Computed values

MgGeP2O8 [C2/m, No. 12], uniaxially strained by +1% along [001] by HSE06+BSE -> EB of the lowest-lying direct exciton 0.838 eV, RI at 589 nm (incl. excitons) 1.780
RuRh3Pt4 [P4/mmm, No. 123], fixed RuRh3Al4 cell by revTPSS -> mean density of states in a window of roughly ±0.2 eV centred on EF 1.236 states/eV per atom
Ba3PtO4 [I4/mmm, No. 139] by HISS -> min. optical phonon freq. at Γ (imag. as negative) 17.63 cm^-1
Co3Zn [P4/mmm, No. 123] by r²SCAN -> a 2.544 angstrom, c-axis lattice parameter 7.066 angstrom, ρ 8.795 g/cm³, ⟨dNN⟩ 2.480 angstrom